Simulation summary

1. Cu4SnSiS6 (space group Cm): hybrid DFT (HSE06) (remark: doubtful) harmonic mean of the directional hole effective masses 0.979 m_e
2. monoclinic arsenic trioxide (space group C2, No. 5), isolated sheet, thickness 1 layer: BEEF-vdW harmonic mean of the directional hole effective masses 1.309 m_e
3. orthorhombic Mg6 S5 Se1 (space group C222, No. 21): TPSS (remark: doubtful) harmonic mean of the directional hole effective masses 0.693 m_e
4. orthorhombic ordered Mg0.5Zn0.5Se (space group Pmn2_1, No. 31): DFT (PBEsol) (remark: doubtful) harmonic mean of the directional hole effective masses 0.367 m_e